First-principles data

[r²SCAN+rVV10] Ca2H2O (space group P-3m1): computed electronic band gap = 2.4 eV
[r²SCAN] Au4Mg5Sc (space group R-3m, No. 166), treated as non-magnetic: E_form = -0.6 eV/atom